Calculated properties

| Compound | Space group | Method | Result |
|---|---|---|---|
| CoAlSe3 | R3m | r2SCAN+rVV10 | density 5.18 g/cm³; E_hull (compound itself excluded from the hull) 78 meV atom⁻¹; cohesive energy per atom 3.96 eV atom⁻¹ |
| Si18BC16N | Pm | r2SCAN | formation energy -0.30 eV atom⁻¹ |